Formula; Symmetry; System; Theory; Remark; Result
SiO2(101) (α-cristobalite, 4.9 Cl nm⁻²); -; "O atom (in O3; bonded to O, and to Si of the surface) of reacted O3 (turned into ClO3 (with Cl from the slab, on Si)), adsorbate coverage of 0.61 per nm²"; r2SCAN on r2SCAN+rVV10 geometries; "other products may be lower; less sure, as electrons probably drifted into a level that the hole pulls down"; "Bader charge of O (with the core hole, counting its charge) -0.54 e; adsorbate's gain of Bader electrons with the core hole (which overstates the charge transfer) 0.42"
single palladium atom on the (0001) face of zinc; -; -; transition-state theory on RPBE with r2SCAN+rVV10's prefactor; "the same calculation in r2SCAN+rVV10 missed its lab check on barriers; only a scale, as the barrier is under 3 kT"; "rate per path of hopping in the easiest direction (25 °C) 1.1e+12 s⁻¹; rate per path of hopping in the easiest direction (100 °C) 1.3e+12 s⁻¹; rate per path of hopping in the easiest direction (250 °C) 1.5e+12 s⁻¹; rate per path of hopping in the easiest direction (400 °C) 1.6e+12 s⁻¹"
short-circuited RuO2(100)/HfO2(001)/RuO2(100) capacitor with a polar Pca2_1 film and O-terminated electrodes; -; 8 cation planes thick, rutile RuO2 strained to fit the film, abrupt single-domain model, polarization counted from cubic fluorite, polarized from bottom to top, with one O moved from the film's outermost layer into the electrode at the bottom interface, one per 79 Å², neutral cell; r2SCAN+rVV10; "not checked against measurements; an electrode reconstructed"; "number of electrons that the defect gives the bottom electrode's own atoms (Bader) 0.00; number of electrons that the defect gives the top electrode's own atoms (Bader) 0.08; Bader charge of the moved O -0.66 e; depth of the moved O past the electrode's first metal plane 1.99 Å"
zinc blende AsGa; -; interstitial Li neighboring a Ga-on-As antisite, net charge 0, Cs with pseudo-C3v symmetry; r²SCAN; -; "bond length Li-Ga (the shortest at the defect, 64-site cell, one k-point) 2.484 Å; net spin moment 1 μB"
h-BN; -; O-on-N substitution neighboring a N-on-B antisite, at the measured lattice, charge 0, spin 1/2, about Cs symmetry, nucleus: B with 3 N at 1.44 to 1.45 Å, 3.25 Å from the atom with the most spin; HSE06; in a test radical the isotropic part was over 25% off the all-electron value; "principal ¹¹B hyperfine value (smallest in size) -0.60 MHz; principal ¹¹B hyperfine value (middle in size) -0.76 MHz; principal ¹¹B hyperfine value (largest in size) 1.16 MHz; core-polarization part of the isotropic ¹¹B hyperfine coupling -0.14 MHz"
otherwise adsorbate-free AlN(10-10) surface; -; "reaction Ga(CH3)2* + H* → GaCH3* + CH4(g) (elimination from an adsorbed fragment; the group's CH3 leaves with the other site's H) at two bonded surface atoms (Al-H and N-Ga(CH3)2), 1.23 nm² slab cell"; r2SCAN+rVV10; the surface rearranged as it relaxed; "zero-point correction to the activation barrier (from an intermediate) -0.07 eV; zero-point correction to the reaction energy (to the separated products) 0.01 eV"
amorphous HfO2 surface at a coverage of 6.7 OH per nm²; -; "surface O atom (bonded to H and 3 Hf; donating an H bond to Cl; 2.5 Å below the adsorbate-free surface's top heavy atom) beside intact adsorbed SiMeCl3, adsorbate coverage of 0.84 per nm²"; PBEsol ΔSCF on r2SCAN+rVV10 geometries; "its lab check passed, but had no case like this; one small patch, and a learned potential made the glass; at best metastable, as a reacted form is lower; a bond of the surface opens"; "core-level O 1s binding energy (from the vacuum level of the adsorbate-free surface, calibrated to one measured line) 536.71 eV; core-level O 1s binding-energy shift (relative to the substrate's own line) 2.19 eV"
OH-terminated amorphous Ta2O5 (4.7 OH/nm²); -; "reaction O-Zr(NEtMe)3* + H2O → O-Zr(NEtMe)2(OH)* + HNEtMe (co-reactant's ligand exchange; following O-H* + Zr(NEtMe)4 → O-Zr(NEtMe)3* + HNEtMe; the grafted Zr is bonded to one O and one OH of the surface), 1.27 nm² slab cell"; HSE06-D3(BJ)//r2SCAN+rVV10; "r2SCAN+rVV10 missed its lab check on barriers; a barrierless path may exist; a higher saddle may lie on the way; a lower path may exist; one patch of a glass that a learned potential made; other bonds change too; the saddle covers only a later part of the step"; "activation barrier (from the start of the path) 0.01 eV; transition-state energy (relative to the separated reactants) -1.03 eV"
Ni2Si; Pnma; Ar migration by the interstitial mechanism, at rest Ar takes a site of Si and pushes that atom out, at the highest saddle for diffusion in three dimensions, Ar next to 4 Ni and 2 Si, host Si displaced off the lattice sites; r²SCAN; -; "Bader charge of Ar -0.28 e; Bader volume of Ar 12.9 Å³"
clean Ir(111); -; "band of the antisymmetric N-C stretch of CH3 bonded to N (mixed with the rock of CH3 bonded to N; the higher in wavenumber of 2 such; one mode per cell) at the reacting site before the step NMe2* + H* → HNMe2 (earlier: HNMe2 dissociates at a bond to H), lateral cell size 1.0 nm²"; rev-vdW-DF2; not checked against measurements; infrared intensity (per cell, field normal to the surface) 0.0 km/mol
wurtzite CdSe (P63mc) with In on 1.39% of the Cd sites (2.4×10²⁰ cm⁻³); -; periodic array of neutral dopants, at the undoped r2SCAN+rVV10 lattice, no spin-orbit coupling; TASK on r2SCAN geometries; the same calculation in HSE06 missed its lab check; "optical effective mass along c (undoped host with as many electrons in rigid bands) 0.252 m_e; optical effective mass perpendicular to c (undoped host with as many electrons in rigid bands) 0.288 m_e"
amorphous In-Ga-Zn oxide (In:Ga:Zn = 2:3:1); -; In atom (bonded to 5 O at 2.04 to 2.27 Å), defect-free, quenched sample 6; r2SCAN with semicore states; "such values missed their lab check, which had only other elements; a learned potential made the glass"; quadrupole coupling C_Q of ¹¹⁵In -309 MHz
O interstitial defect in the vicinity of the orthorhombic Hf0.5Zr0.5O2(100)/a-SiO2 interface; -; a-SiO2, 0.8 Å from interface 2, bonding 1 O + 1 Si (charge +2) / 1 Hf + 2 Si (charge -2); TASK; "one site in one model; a metastable level in HSE06; the same calculation in HSE06 missed its lab check"; transition level above valence band of orthorhombic Hf0.5Zr0.5O2 (0/-1) 2.58 eV
Al2Pt; Fm-3m; CaF2 prototype, biaxial strain εxx = εyy > 0 with σzz = 0, z normal to (111); r²SCAN; -; "mean in-plane true stress (at 0.8% biaxial strain) 1.62 GPa; mean in-plane true stress (at 2% biaxial strain) 3.96 GPa; mean in-plane true stress (at 4% biaxial strain) 8.01 GPa; mean in-plane true stress (at 6% biaxial strain) 11.7 GPa"
intermediate in the aqueous cleavage of the Si-H bond of Si(SiH3)(OH)2-H (a cluster model of silicon) by water (helped by H3PO4); -; "3 further explicit waters, etchant at 1 mol/L, associative path; at this point: adduct"; ωB97M-V/SMD//B3LYP-D4; -; "Si-H Wiberg bond order (bond to the leaving group) 0.86; intrinsic atomic orbital charge on the central Si 1.21 e; intrinsic atomic orbital charge on the leaving H -0.22 e"
zinc blende Si0.5Ge0.5; -; interstitial Mn, ordered alloy, charge state +1, S = 2, approximate C3v symmetry; PBEsol on HSE06 geometries; -; "net spin on all the Ge atoms 0.37 electrons; net spin on all the Mn atoms 3.20 electrons; net spin on all the Si atoms 0.43 electrons"
ordered Ga0.5Al0.5Sb; P-4m2; Zr-on-Al substitution, atomically ordered alloy, each species in equilibrium with its pure elemental phase; rev-vdW-DF2 with HSE06 band edges; not checked against measurements; "formation energy with Fermi level in mid gap 1.38 eV; most stable charge with Fermi level in mid gap 1 e"
non-crystalline In–Ga–Zn oxide with [In]:[Ga]:[Zn] = 10:1:1; -; "O atom (bonded to 4 In; 3.24 Å from the defect) at an O vacancy holding two H (charge 0; as two H on metals; the missing O was bonded to 3 In and 1 Ga; nearest metals Ga at 1.8 Å, In at 2.3 Å, In at 2.4 Å, In at 2.5 Å and In at 3.6 Å)"; r²SCAN; "such values missed their lab check; a learned potential made the glass; includes a lasting rearrangement of the glass; the sign means little, as η is near 1"; "quadrupole coupling C_Q of ¹⁷O -2.67 MHz; field-gradient asymmetry η 0.94"
amorphous InGaO_x (In/Ga = 1/5); -; "O atom (neighbours Ga at 1.84 Å (which has 4 O), Ga at 1.98 Å (3 O), In at 2.22 Å (6 O); 3.14 Å from the defect) at an O vacancy (charge 0; the missing O was bonded to 1 In and 2 Ga; nearest metals In at 1.8 Å, Ga at 1.8 Å, Ga at 3.0 Å, Ga at 3.1 Å and Ga at 3.5 Å), broadening width 1 eV, energies corrected to reproduce the experimental peak in ZnO"; r2SCAN with half a core hole; "such values missed their lab check; a learned potential made the glass"; "onset of the O K-edge absorption (where the cross-section reaches 0.25 Mb) 531.43 eV; centroid of the O K-edge absorption (over 528 to 548 eV) 538.85 eV; peak energy of the O K-edge absorption (1st of 3 peaks) 535.0 eV; peak energy of the O K-edge absorption (2nd of 3 peaks) 538.0 eV; peak energy of the O K-edge absorption (3rd of 3 peaks) 544.7 eV"
Pb/1T-ZrS2 monolayer (single adatom); -; -; HSE06//r2SCAN+rVV10; "the same calculation in r2SCAN+rVV10 missed its lab check on barriers; the program warned about an electronic state; may depend on the cell and k-mesh"; hopping diffusion barrier in the easiest direction 0.410 eV
Hf(CH3O)4 + NH2 → Hf(CH3O)3(HCHO) + NH3 (abstraction, gas phase); -; -; PBE0-D3(BJ)//ωB97X-D3(BJ); the same calculation in ωB97M-V missed its lab check on transition metals' reaction enthalpies; reaction enthalpy at 298 K -56.8 kJ/mol
beta-CSi; -; B-on-Si substitution neighboring a B-on-C substitution, 3C polytype, charge +1, spin 1/2, about Cs symmetry, nucleus: B with 3 C at 1.64 Å, part of the defect, 2.51 Å from the atom with the most spin; PBEsol on HSE06 geometries; probably depends on the cell's size; "isotropic ¹¹B hyperfine coupling a -1.50 MHz; axial ¹¹B hyperfine coupling b (A∥ = a + 2b) -0.42 MHz; quadrupole coupling eQVzz/h of ¹¹B 3.53 MHz; net spin on the atom (in its Voronoi cell) 0.004 electrons"
amorphous In-Ga-Zn oxide (In:Ga:Zn = 2:1:1); -; "In atom (bonded to 4 O and 1 H; to 6 O without the defect; 2.07 Å from the defect) at an O vacancy holding two H (charge +2; as one H on metal and a hydroxyl; the missing O was bonded to 1 In, 2 Ga and 1 Zn; nearest metals Ga at 1.7 Å, Zn at 2.0 Å, In at 2.2 Å, Ga at 2.9 Å and In at 3.8 Å)"; HSE06 on r2SCAN geometries; "such values missed their lab check, which had only other elements; a learned potential made the glass"; quadrupole coupling C_Q of ¹¹⁵In 206 MHz
rutile GeO2; -; Si-on-Ge substitution neighboring an Al-on-Ge substitution, defect charge of -1; r²SCAN; -; Bader charge of Ge (mean over 2 atoms 4.3 Å from the defect's centre) 2.58 e
initially clean Cu(100) with 1.0 Cl atoms added per nm²; -; recoil ejection of Cu from the surface, surface-normal outward recoil, Er = 5.337 eV, Cu with 8 Cu-Cu / 1 Cu-Cl bonds to the surface, 1.67 Å below the topmost atom, lateral cell 1.01 nm², 0 K, one trajectory; r2SCAN molecular dynamics; -; "force pulling the Cu back (at 14.33 fs) 1.66 eV/Å; force pulling the Cu back (at 26.5 fs) 2.18 eV/Å; force pulling the Cu back (at 42.7 fs) 1.59 eV/Å; force pulling the Cu back (at 60.83 fs) 1.52 eV/Å; force pulling the Cu back (at 82.05 fs) 1.45 eV/Å; force pulling the Cu back (at 107.79 fs) 1.07 eV/Å"
amorphous GaZnO_x (Ga/Zn = 1/5); -; "Zn atom (bonded to 4 O; 3.14 Å from the defect) at an O vacancy with one H 2.3 Å away (charge -1; as H on metal; the missing O was bonded to 1 Ga and 3 Zn; the metals nearest to the vacant site are Zn at 1.3 Å, Ga at 1.5 Å, Zn at 2.0 Å, Zn at 2.4 Å and Zn at 3.5 Å)"; LAK on r2SCAN geometries; "such values missed their lab check; a learned potential made the glass; metals trap two of the electrons, and in HSE06 such forms are almost never as stable as charge +1"; quadrupole coupling C_Q of ⁶⁷Zn 32.0 MHz
hydroxylated (0001) surface of α-Al2O3 at a bridging OH coverage of 15.3 nm⁻²; -; "band of the C-C stretch of CH3 bonded to C (mixed with the C-C stretch of C bonded to three C and Ru; skeletal bend at Ru bonded to six C and O; the lower in wavenumber of 2 such; one mode per cell) at the reacting site after the step Ru(dmbd)(CO)3 → Ru(dmbd)(CO)2* + CO (dmbd = 2,3-dimethylbutadiene), lateral cell size 1.4 nm²"; r2SCAN+rVV10; "not checked against measurements; the product may have lower forms"; infrared intensity (per cell, field normal to the surface) 1.5 km/mol
gas-phase abstraction Ta((CH3)3CN)(N(CH3)2)3 + OH → Ta((CH3)3CN)(CH3NCH2)(N(CH3)2)2 + H2O; -; -; ωB97X-D3(BJ); -; "reaction entropy at 298 K and 1 bar 25.5 J/(mol K); zero-point contribution to the reaction enthalpy -3.7 kJ/mol"
CH3O adsorbed on Ru(0001) precovered with 0.6 cymene per nm²; -; 1.59 nm² cell, cymene: p-cymene; rev-vdW-DF2; this method missed its lab check on clean surfaces; formation energy (against CH4(g), H2O(g) and H2(g)) 0.42 eV
non-crystalline In–Ga–Zn oxide with [In]:[Ga]:[Zn] = 1:4:1; -; "O atom (bonded to 1 Ga and 2 Zn; 3.16 Å from the defect) at an O vacancy holding two H (charge 0; as two H on metals; the missing O was bonded to 3 Ga and 1 Zn; nearest metals Ga at 1.7 Å, Ga at 2.0 Å, Ga at 2.4 Å, Zn at 2.7 Å and Ga at 3.5 Å)"; HSE06 on r2SCAN geometries; "such values missed their lab check; a learned potential made the glass"; quadrupole coupling C_Q of ¹⁷O 4.71 MHz
elementary step Rh(CO)2* → Rh(CO)* + CO* over the Al/Rh termination of RhAl(110) after deposition of 11.9 Al atoms per nm²; -; simulation cell of 1.01 nm² in the surface plane; harmonic transition-state theory on r2SCAN+rVV10//rev-vdW-DF2; "the same calculation in rev-vdW-DF2 missed its lab check on clean surfaces' barriers; the surface itself rearranges; the barrier may be too high, as the path starts above the reactants' lowest state"; log10 of the backward rate constant in s⁻¹ (300 °C, per site at unit coverages) 2.6
AbC CbA-derived SnSSe/ZrS2 bilayer with the upper SnSSe layer translated by 1/6 of the long diagonal, Se-Sn-S from the bottom; -; sites lettered from the bottom, anions upper-case, strained to a shared lattice, AbC AcB at 1/3; r2SCAN+rVV10; not checked against measurements; "energy relative to AbC AcB stacking 45.14 meV per unit cell; interlayer spacing between the facing atomic planes 3.429 Å; electrostatic potential step (vacuum above minus below) -214.5 mV"